Computed values

Ga-Zn-O in the amorphous phase (Ga:Zn at. ratio 2:1), Ga atom (bonded to 4 O at 1.79 to 1.88 Å), defect-free quenched configuration #7
functional: LAK on r²SCAN geometries
remark: such values missed their lab check; a learned potential made the glass
C_Q(⁷¹Ga): 18.6 MHz

unfunctionalized RuO₂(110), ordered monolayer of the thiol C8H18S (R-SH → RS* + H*, R = octyl, H* on a surface anion), coverage 2.55 molecules nm⁻², 1 per surface cell
functional: r²SCAN+rVV10 on rev-vdW-DF2 geometries
remark: not checked against measurements; r2SCAN+rVV10's magnetism here may be an artefact
work function of the surface without the monolayer: 5.61 eV

Pt(111)/Pca2_1-Hf₀.₅Zr₀.₅O₂(111)/Pt(111) junction in short circuit, 6 cation planes thick, ordered alloy, fcc Pt strained to fit the film, abrupt single-domain model, polarization counted from cubic fluorite, with La in place of all the outermost cations and 1/2 O removed for each outermost cation at its top interface, at the top electrode
functional: LDA on r²SCAN+rVV10 geometries
remark: the same calculation in r2SCAN+rVV10 missed its lab check; an electrode reconstructed; includes any change in the interface's bonding
n-type Schottky barrier for P away from the electrode relative to P toward it: 0.36 eV

clean (0001) face of hexagonal-phase La₂O₃, reaction LaCl3* + NH3(g) → LaCl3(NH3)* at a top La atom (originally bonded to 6 O), 1.20 nm² slab cell
functional: r²SCAN+rVV10
remark: not checked against measurements; a state may be metastable; the last uptake includes an O atom's return to its site
reaction energy of ligand uptake: -0.57 eV